Computed values

| compound | system | functional | remark | result |
|---|---|---|---|---|
| a-HfO2–ZrO2–La2O3 (44.6 mol% HfO2, 41.1 mol% ZrO2, 14.3 mol% La2O3) | - | r2SCAN+rVV10 | a learned potential made the glass | specific mass 7.23 g/cm3 |
| a-O60Y40 | interstitial copper, averaged over sites | hybrid DFT (HSE06) | this method failed its lab check; a learned potential made the glass | Hubbard correlation energy U_eff of the center with charge +2 1.30 eV; Hubbard correlation energy U_eff of the center with charge +1 2.56 eV; Hubbard correlation energy U_eff of the center with charge 0 -0.59 eV |
| a-Ge34Si23Se43 (at.%) | - | r2SCAN+rVV10 | a learned potential made the glass | high-frequency dielectric constant 10.3; zero-frequency dielectric constant 15.2 |
| a-HfO2–Al2O3–ZrO2–SiO2 (65.2 mol% HfO2, 8.7 mol% Al2O3, 17.4 mol% ZrO2, 8.7 mol% SiO2) | - | r2SCAN+rVV10 | a learned potential made the glass | harmonic heat capacity at 100 K 0.130 J g⁻¹ K⁻¹; harmonic heat capacity at 150 K 0.200 J g⁻¹ K⁻¹; harmonic heat capacity at 200 K 0.257 J g⁻¹ K⁻¹; harmonic heat capacity at 250 K 0.301 J g⁻¹ K⁻¹; harmonic heat capacity at 300 K 0.333 J g⁻¹ K⁻¹; harmonic heat capacity at 400 K 0.376 J g⁻¹ K⁻¹ |
| a-ZnO–Ga2O3–In2O3–WO3 (57.5 mol% ZnO, 14.4 mol% Ga2O3, 10.6 mol% In2O3, 17.5 mol% WO3) | - | r2SCAN+rVV10 | a learned potential made the glass | harmonic heat capacity at 100 K 0.195 J g⁻¹ K⁻¹; harmonic heat capacity at 150 K 0.276 J g⁻¹ K⁻¹; harmonic heat capacity at 200 K 0.336 J g⁻¹ K⁻¹; harmonic heat capacity at 250 K 0.381 J g⁻¹ K⁻¹; harmonic heat capacity at 300 K 0.414 J g⁻¹ K⁻¹; harmonic heat capacity at 400 K 0.457 J g⁻¹ K⁻¹ |
| amorphous Zn52Ge28W20 oxide | - | r2SCAN+rVV10 | a learned potential made the glass | mean Born charge of Ge 3.51 e; mean Born charge of O -1.88 e; mean Born charge of W 5.08 e; mean Born charge of Zn 2.25 e |
| a-Al2O3–SiO2 (43.9 mol% Al2O3, 56.1 mol% SiO2) | - | r2SCAN+rVV10 | a learned potential made the glass | harmonic heat capacity at 500 K 0.997 J g⁻¹ K⁻¹; harmonic heat capacity at 600 K 1.06 J g⁻¹ K⁻¹ |
| amorphous In54Sn40Si6 oxide | - | r2SCAN+rVV10 | a learned potential made the glass | κ_min (Cahill-Pohl, 300 K) 0.91 W/(m·K); high-temperature limit of the Cahill-Pohl minimum thermal conductivity 1.0 W/(m·K); longitudinal sound velocity 5.09 km s⁻¹; shear wave speed 2.53 km s⁻¹ |